{"formula": "ZrPd6Ge3Si3", "sg": "P-6m2", "xc": "r²SCAN", "density of states within about 0.4 eV of the Fermi level [states/eV per atom]": 0.460}
{"formula": "cristobalite-type boron arsenate", "sg": "No. 82", "case": "+3% (001) biaxial strain", "xc": "GW (G0W0@PBE)", "calculated smallest direct gap [eV]": 7.527}
{"formula": "ordered Mg0.25Zn0.75S", "sg": "No. 156", "case": "+1.5% (0001) biaxial strain", "xc": "r²SCAN+D3(BJ)", "lowest optical phonon at the zone centre (negative if imaginary) [cm⁻¹]": 54.14}
{"formula": "TaWTe4", "sg": "No. 187", "xc": "rev-vdW-DF2", "density [g/cm³]": 9.247, "mean distance to the nearest neighbour [Å]": 2.770, "lattice constant a [Å]": 3.605, "lattice constant c [Å]": 13.97, "mean distance from the Te site to its 3 nearest neighbours [Å]": 2.770}
{"formula": "Ag2Cu3InSn2", "sg": "No. 6", "case": "-2% (100) biaxial strain", "xc": "r²SCAN", "density of states within about 0.2 eV of the Fermi level [states/eV per atom]": 0.338, "energy relative to the unstrained cell [meV/atom]": 4.678, "mean in-plane stress, positive in tension [GPa]": -1.601}
{"formula": "ordered AlP0.25As0.5Sb0.25", "sg": "No. 25", "xc": "GGA-PBEsol", "longest distance from Sb to its first shell of neighbours [Å]": 2.642}
{"formula": "RuPd2NiSi8", "sg": "No. 8", "xc": "GGA-PBE", "energy of formation [eV per atom]": -0.29}
{"formula": "ordered Sn0.25Si0.75", "sg": "No. 42", "xc": "GGA-PBE", "volume [Å³ per atom]": 25.2}
{"formula": "NbPt3Se8", "sg": "P2/m", "xc": "LDA", "remark": "doubtful: it includes the strain energy of another functional's geometry", "energy of formation [eV per atom]": -0.43}
{"formula": "Pb2ZnI6", "sg": "No. 156", "xc": "SevenNet-l3i5+D3(BJ) (machine-learned potential)", "energy of formation [eV per atom]": -0.84}
{"formula": "W3Hf2Si10", "sg": "No. 12", "xc": "PET-OMat-S (machine-learned potential)", "energy of formation [eV per atom]": -0.29}
{"formula": "TaVO4", "sg": "No. 65", "xc": "vdW-DF2", "volume [Å³ per atom]": 11.8}
{"formula": "ordered Hg0.2Zn0.8S0.6Se0.4", "sg": "No. 8", "xc": "GGA-PBEsol", "calculated band gap [eV]": 0.18}
{"formula": "rutile hafnium dioxide", "xc": "GGA-PBEsol", "lowest optical phonon at the zone centre (negative if imaginary) [cm⁻¹]": 96.28}
{"formula": "GaBP2", "sg": "No. 115", "case": "-3% (001) biaxial strain", "xc": "PET-MAD-S 1.6 (machine-learned potential)", "energy relative to the unstrained cell [meV/atom]": 20.98, "mean in-plane stress, positive in tension [GPa]": -7.489}
{"formula": "Ba3GeO5", "sg": "No. 140", "xc": "vdW-DF-cx", "calculated band gap [eV]": 3.09}